DFT results

Formula; System; Method; Remark; Strain energy of the host lattice (in the cell, from all its O atoms together) [eV]
transition-state structure for O diffusing into IrSi(011) (Si termination); axes b < a < c, the most weakly bound atom of an adsorbed layer of 5.1 O atoms/nm² (4 per cell), with the others left on the surface, between its most stable site up to 2.15 Å deep and that 2.15 to 4.3 Å deep; rev-vdW-DF2; "the layer reconstructs the surface, and other reconstructions may be lower; a whole plane shifted sideways, so it may depend on the slab's size; the saddle leads to a state with a displaced host atom; the saddle leads to a state with another adatom moved"; 4.37